Simulation summary

crystal & symmetry & theory & length of lattice vector a [Å] & b lattice parameter [Å] & unit-cell parameter c [Å] & crystal density [g/cm^3] & mean NN distance [Å] & shortest interatomic distance [Å] \\
\hline
W₃GeSi₅ & Fmm2 & DFT-PBEsol & 4.555 & 13.66 & 7.875 & 10.36 & 2.593 & 2.578 \\